DFT results

Crystal & Symmetry & System & Method & Remark & Result \\
\hline
aluminum(III) oxide (Al₂O₃) & - & Crᵢ migration, corundum, charge state +3, unpaired electrons: 3 & RPA+ on HSE06's orbitals & 1 of the search's elastic bands or relaxations gave no result, which could hide a lower path; this method missed its lab check & migration barrier (along [0 0 1]) 3.45 eV \\
ZnTe & F-43m & Zr migration by the interstitial mechanism, zinc-blende, charge +2, unpaired electrons: 2 & r2SCAN & The search reached its limit of time before it had tried every likely hop, so a lower path is likelier than usual; If the spin changes on the way, to 0 unpaired electrons, the barrier in r2SCAN could be as low as 1.25 eV & migration barrier (in all three dimensions) 1.79 eV \\
tetragonal zirconium(IV) silicate (ZrSiO₄) & I4₁/amd & Hᵢ migration, zircon-type, charge state +1 & r2SCAN & - & migration barrier (along [0 0 1]) 0.38 eV; upper bound on the migration barrier (in all three dimensions) 0.77 eV \\
carborundum (SiC) & - & Mgᵢ migration, 4H, charge state +2 & HSE06 & this method missed its lab check & migration barrier (within the (0 0 1) plane) 2.52 eV \\
gallium monophosphide (GaP) & - & V_{P}-mediated S_{P} diffusion, zinc-blende, charge state +2 & RPA+ on r²SCAN's orbitals & The guest and the vacancy have formal charges of one sign, so they may repel, and be kept together only by the definition; this method missed its lab check & migration barrier (in all three dimensions) 2.63 eV \\
zinc monoxide (ZnO) & - & Sᵢ migration, wurtzite, charge state +2 & CCSD(T) embedded in RPA+ & In earlier runs, with structures that HSE06 relaxed itself, its barrier was 1.14 eV, so r2SCAN's may not suit this or the later methods; this method missed its lab check & migration barrier (within the (0 0 1) plane) 1.05 eV \\
tetragonal strontium titanium trioxide (SrTiO₃) & I4/mcm & Inᵢ migration, tetragonal, charge state +3 & HSE06 & - & migration barrier (in all three dimensions) 0.75 eV \\
rhombohedral yttrium oxide fluoride (YOF) & R3̄m & V_{Y}-mediated In_{Y} diffusion, rhombohedral, charge state -3 & HSE06 & - & migration barrier (within the (0 0 1) plane) 2.98 eV; top of the highest hop in which the guest moves 1.89 eV \\
cubic yttrium sesquioxide (Y₂O₃) & Ia3̄ & V_{O}-mediated N_{O} diffusion, bixbyite, charge state +1 & HSE06 & - & migration barrier (in all three dimensions) 1.40 eV; top of the highest hop in which the guest moves 1.24 eV \\
zirconium(IV) oxide (ZrO₂) & - & Cᵢ migration, monoclinic, charge state +4 & RPA+ on r²SCAN's orbitals & this method missed its lab check & migration barrier (along [0 0 1]) 0.79 eV \\
germanium(IV) oxide (GeO₂) & - & V_{O}-mediated S_{O} diffusion, α-quartz, charge state +2 & RPA+ on HSE06's orbitals & this method missed its lab check & migration barrier (along [0 0 1]) 2.95 eV \\
silicon(IV) oxide (SiO₂) & - & Gaᵢ migration, α-quartz, charge state +3 & HSE06 & this method missed its lab check & migration barrier (along [0 0 1]) 0.13 eV \\
cubic titanium(IV) carbide (TiC) & Fm3̄m & V_{Ti}-mediated Ge_{Ti} diffusion, rock-salt & r2SCAN & The search reached its limit of time before it had tried every likely hop, so a lower path is likelier than usual; The C atoms round a vacancy of Ti can bond to each other in many ways, of which a search meets only some & migration barrier (in all three dimensions) 4.10 eV; top of the highest hop in which the guest moves 2.21 eV \\
TaN & P-62m & N migration by the vacancy mechanism, path: the easiest & r²SCAN on a learned potential's paths & - & migration barrier 3.41 eV \\
cubic zinc monoselenide (ZnSe) & F4̄3m & Geᵢ migration, zinc-blende, charge state +2 & HSE06 & - & migration barrier (in all three dimensions) 0.87 eV \\
GaN & - & N migration by the vacancy mechanism, wurtzite, charge +3 & RPA+ on HSE06's orbitals & not checked against measurements & migration barrier (one hop, over the second shortest distance, 3.18 Å) 2.52 eV \\